| crystal | symmetry | system | functional | bulk elastic modulus [GPa] |
|---|---|---|---|---|
| LiPdTe | P4/nmm | - | r²SCAN+rVV10 | 50 |
| tetragonal Li8SiSn | P4/m | - | r²SCAN | 27 |
| tetragonal HIrLaP | P4/nmm | - | r²SCAN | 114 |
| orthorhombic PRuTa | Pnma | - | r²SCAN | 285 |
| rhombohedral rubidium dichloroiodate | R-3m | - | r²SCAN | 12 |
| cubic BRu2Ta | Fm-3m | - | r²SCAN | 292 |
| tetragonal C3TiV2 | I4/mmm | - | r²SCAN | 300 |
| BaPd2P | P4/nmm | - | r²SCAN | 68 |
| rhombohedral F6NbTl | R-3 | - | r²SCAN+rVV10 | 26 |
| trigonal ClP2ScSr2 | P-3m1 | NM calculation | r²SCAN | 50 |
| orthorhombic Ir3OsRu4 | Cmmm | - | GGA-PBE | 337 |
| tetragonal Au2Mn2Rh | I4/mmm | - | r²SCAN | 145 |
| tetragonal Ge2Th3 | P4/mbm | - | r²SCAN | 87 |
| orthorhombic B2DyRe | Pnma | - | GGA-PBE | 207 |
| trigonal Au2ReSc3 | P-3m1 | - | r²SCAN | 130 |
| hexagonal CSeTi2 | P6_3/mmc | - | r²SCAN | 172 |
| tetragonal Be2Co3CuSi2 | P-4m2 | - | r²SCAN | 205 |
| RbBaAuO2 | Cmmm | - | r²SCAN | 54 |
| hexagonal BaHg4La | P6/mmm | - | r²SCAN | 42 |
| monoclinic Ag2LaLuS4 | P2_1 | - | r²SCAN | 45 |
| Li2CrHO2 | P-3m1 | - | r²SCAN | 93 |
| cubic Fe2H6LiTa | Fm-3m | - | r²SCAN | 141 |
| rhombohedral B2CoO6Rh | R-3 | NM calculation | r²SCAN+U | 236 |
| trigonal GdMg8 | P-3m1 | - | GGA-PBE | 35 |
| LiIrTe4 | P21/c | - | r²SCAN | 56 |
| monoclinic Ir2PbSe4 | C2/m | - | r²SCAN+rVV10 | 72 |
| tetragonal Ce3Cr2N6 | I4/mmm | - | r²SCAN | 176 |
| orthorhombic B4LaNi | Cmmm | - | r²SCAN | 163 |
| Gd2NH3 | P-3m1 | - | r²SCAN | 124 |
| NiAs-type titanium(II) telluride | - | NM calculation | r²SCAN | 90 |
| Nb4Ru | I4/m | - | GGA-PBE | 197 |
| tetragonal As3EuRh4 | P4/mmm | - | r²SCAN | 101 |